DFT results

With LDA, we obtain for a 2D sheet of Br2CoRhS2 a mean nearest-neighbor separation of 2.304 angstrom, a vertical distance between the top and bottom atoms of 5.480 angstrom, a unit cell dimension a of 3.402 angstrom, a unit-cell edge length b of 4.443 angstrom and a mean Rh-site bond distance (CN = 6) of 2.363 angstrom.